Simulation summary

Compound & Symmetry & System & Method & Remark & D(E) averaged from about 0.2 eV below to about 0.2 eV above E$_{F}$ [states/eV per atom] \\
\hline
Pd-Au-In compound Pd$_{5}$AuIn$_{6}$ & P2/m, #10 & (001)-oriented surface, 7.0 Å thick film & HSE06 hybrid DFT & doubtful & 0.405 \\